DFT results

HfZrO4 (HZO) (Pc), (V_O–V_O) defect complex, polar orthorhombic phase, Hf and Zr in alternate (001) planes, charge 0, on the O site with 2 Hf at 2.12 to 2.24 Å and 2 Zr at 2.15 to 2.26 Å, atom: Zr with 5 O at 2.03 to 2.24 Å, 2.1 Å from the defect; r²SCAN ΔSCF (remark: such values missed their lab check, which had only other elements); core-level Zr 3d binding-energy shift (relative to the perfect crystal): -1.61 eV; initial-state part of the Zr 3d shift (relative to the perfect crystal): -0.72 eV; final-state (screening) part of the Zr 3d shift (relative to the perfect crystal): -0.89 eV
layer of (100)-oriented o-Hf0.5Zr0.5O2 with an amorphous SiO2 underlayer, Zr atom (bonded to 7 O at 2.03 to 2.50 Å; 3.0 Å from the defect's centre; 3.6 Å into the orthorhombic Hf0.5Zr0.5O2 from the interface) at interstitial H (charge +1; 4.0 Å into the orthorhombic Hf0.5Zr0.5O2 from the interface) in a stack; PBEsol ΔSCF on HSE06 geometries (remark: atoms' shifts narrowly missed their lab check; one small model of the interface; the alloy is an ordered stand-in); core-level Zr 3d binding-energy shift (relative to the mean line inside the orthorhombic Hf0.5Zr0.5O2 without the defect): 0.06 eV; initial-state part of the Zr 3d shift (relative to the mean line inside the orthorhombic Hf0.5Zr0.5O2 without the defect): 0.02 eV; final-state (screening) part of the Zr 3d shift (relative to the mean line inside the orthorhombic Hf0.5Zr0.5O2 without the defect): 0.04 eV
monoclinic zirconia (P2_1/c), H_i center, charge -1, atom: Zr with 1 H at 2.00 Å and 7 O at 2.07 to 2.36 Å, 2.0 Å from the defect; r²SCAN ΔSCF (remark: such values missed their lab check, which had only other elements); core-level Zr 3d binding-energy shift (relative to the perfect crystal): -0.52 eV; initial-state part of the Zr 3d shift (relative to the perfect crystal): -0.35 eV; final-state (screening) part of the Zr 3d shift (relative to the perfect crystal): -0.17 eV
amorphous ZrO2 on amorphous Al2O3, Zr atom (bonded to 6 O at 1.98 to 2.23 Å; 2.8 Å from the defect's centre; 1.1 Å into the amorphous ZrO2 from the interface) at interstitial H (charge +1; at the interface) in a stack; PBEsol ΔSCF on HSE06 geometries (remark: atoms' shifts narrowly missed their lab check; one small model of the interface); core-level Zr 3d binding-energy shift (relative to the mean line inside the amorphous ZrO2 without the defect): 0.45 eV; initial-state part of the Zr 3d shift (relative to the mean line inside the amorphous ZrO2 without the defect): 0.33 eV; final-state (screening) part of the Zr 3d shift (relative to the mean line inside the amorphous ZrO2 without the defect): 0.12 eV
amorphous ZrO2 film with TiN(001) top and bottom electrodes and 5.2 × 10¹⁴ cm⁻² of extra oxygen, Zr atom (bonded to 5 O at 1.94 to 2.32 Å; 3.4 Å into the amorphous ZrO2 from the electrode's outer plane) in a stack; PBEsol ΔSCF on r²SCAN geometries (remark: atoms' shifts narrowly missed their lab check; one small model of the interface; a final state screened by an electron from the metal, up to 1 eV under the poorly screened one; the shift's zero is unsure by a few tenths of an eV); core-level Zr 3d binding-energy shift (relative to the mean line 3 to 5.5 Å from the metal in the amorphous ZrO2): -0.04 eV; initial-state part of the Zr 3d shift (relative to the mean line 3 to 5.5 Å from the metal in the amorphous ZrO2): 0.05 eV; final-state (screening) part of the Zr 3d shift (relative to the mean line 3 to 5.5 Å from the metal in the amorphous ZrO2): -0.09 eV